H_i in a-In-Ga-Zn-O (In:Ga:Zn = 1:2:1), independent structural model 2 with 171 atoms | HISS + transition-state theory with r²SCAN prefactors (remark: a learned potential made the glass; the activation energy is too high, to judge by measurements) | log10 of the defect diffusion coefficient in cm²/s for charge state +1 at 100 °C -18.7 | log10 of the defect diffusion coefficient in cm²/s for charge state +1 at 200 °C -15.1 | log10 of the defect diffusion coefficient in cm²/s for charge state +1 at 300 °C -12.8 | log10 of the defect diffusion coefficient in cm²/s for charge state +1 at 400 °C -11.3
interstitial H in amorphous In-Si oxide (In:Si = 14:1), 152-atom sample no. 4 | HSE06 + transition-state theory with r²SCAN prefactors (remark: a learned potential made the glass; the activation energy is too high, to judge by measurements on In-Ga-Zn oxides) | log10 of the defect diffusion coefficient in cm²/s for charge state +1 at 100 °C -15.2 | log10 of the defect diffusion coefficient in cm²/s for charge state +1 at 200 °C -12.3 | log10 of the defect diffusion coefficient in cm²/s for charge state +1 at 300 °C -10.5 | log10 of the defect diffusion coefficient in cm²/s for charge state +1 at 400 °C -9.1
missing oxygen atom in amorphous In-Ga-Zn oxide with In, Ga and Zn in the atomic ratio 1:1:2, independent structural model 2 with 162 atoms | HISS + transition-state theory with r²SCAN prefactors (remark: a learned potential made the glass; not checked against measurements) | log10 of the defect diffusion coefficient in cm²/s at 100 °C, with the Fermi level at the CBM and trapping at charge 0 -25.6 | log10 of the defect diffusion coefficient in cm²/s at 200 °C, with the Fermi level at the CBM and trapping at charge 0 -20.4
interstitial H in amorphous In-Ga-Zn oxide (In:Ga:Zn = 4:1:1), 174-atom sample no. 7 | HISS + transition-state theory with r²SCAN prefactors (remark: a learned potential made the glass; the activation energy is too high, to judge by measurements; corrected for the glass's own relaxation) | log10 of the defect diffusion coefficient in cm²/s for charge state +1 at 100 °C -15.7 | log10 of the defect diffusion coefficient in cm²/s for charge state +1 at 200 °C -12.6 | log10 of the defect diffusion coefficient in cm²/s for charge state +1 at 300 °C -10.6 | log10 of the defect diffusion coefficient in cm²/s for charge state +1 at 400 °C -9.2
an O vacancy in amorphous In-Ga-Zn oxide (In:Ga:Zn = 3:2:1), mean over samples | HSE06 + transition-state theory with r²SCAN prefactors (remark: a learned potential made the glass; not checked against measurements) | log10 of the defect diffusion coefficient in cm²/s at 100 °C, with the Fermi level at the CBM and trapping at charge 0 -20.0
H interstitial in an amorphous In-Ti mixed oxide (In:Ti = 5:1 by moles of metal), independent structural model 1 with 155 atoms | DD-PBE0 + transition-state theory with r²SCAN prefactors (remark: a learned potential made the glass; the activation energy is too high, to judge by measurements on In-Ga-Zn oxides; the highest saddle's energy is only estimated) | log10 of the defect diffusion coefficient in cm²/s for charge state +1 at 100 °C -18.9 | log10 of the defect diffusion coefficient in cm²/s for charge state +1 at 200 °C -15.1 | log10 of the defect diffusion coefficient in cm²/s for charge state +1 at 300 °C -12.6 | log10 of the defect diffusion coefficient in cm²/s for charge state +1 at 400 °C -10.9
oxygen vacancy in amorphous mixed In–Zn oxide, metal ratio In:Zn = 2:1, independent structural model 3 with 168 atoms | DD-PBE0 + transition-state theory with r²SCAN prefactors (remark: a learned potential made the glass; not checked against measurements; corrected for the glass's own relaxation; a lower path may be missing) | log10 of the defect diffusion coefficient in cm²/s for charge state +2 at 100 °C -17.2 | log10 of the defect diffusion coefficient in cm²/s for charge state +2 at 200 °C -13.7 | log10 of the defect diffusion coefficient in cm²/s for charge state +2 at 300 °C -11.4 | log10 of the defect diffusion coefficient in cm²/s for charge state +2 at 400 °C -9.9
interstitial H in amorphous In-Sn-Zn oxide (In:Sn:Zn = 4:1:1), 150-atom sample no. 2 | HISS + transition-state theory with r²SCAN prefactors (remark: a learned potential made the glass; the activation energy is too high, to judge by measurements on In-Ga-Zn oxides) | log10 of the defect diffusion coefficient in cm²/s for charge state +1 at 100 °C -16.8 | log10 of the defect diffusion coefficient in cm²/s for charge state +1 at 200 °C -13.6 | log10 of the defect diffusion coefficient in cm²/s for charge state +1 at 300 °C -11.6 | log10 of the defect diffusion coefficient in cm²/s for charge state +1 at 400 °C -10.2